Simulation summary

| Compound | Method | Result |
|---|---|---|
| the gas-phase ligand exchange Ti(C2H5)Cl3 + Zn(C2H5)2 → Ti(C2H5)2Cl2 + Zn(C2H5)Cl | ωB97X-D3(BJ) | new Ti–C bond length in the first product 2.03 Å; Ti-C Mayer BO (bond formed, product 1) 1.11; Hirshfeld atomic charge of titanium in product 1 0.46 e; length of the newly formed Zn–Cl bond in the second product 2.11 Å; BO_Mayer(Zn–Cl) of the new bond in product 2 1.02; Hirshfeld partial charge q(Zn) in the second product 0.50 e |
| bimolecular gas-phase exchange Ti(CH₃)₃F + Al(CH₃)₃ → Ti(CH₃)₄ + Al(CH₃)₂F | ωB97X-D3(BJ) | new Ti–C bond length in the first product 2.06 Å; Ti-C Mayer BO (bond formed, product 1) 1.09; Hirshfeld atomic charge of titanium in product 1 0.56 e; length of the newly formed Al–F bond in the second product 1.67 Å; BO_Mayer(Al–F) of the new bond in product 2 1.06; Hirshfeld partial charge q(Al) in the second product 0.65 e |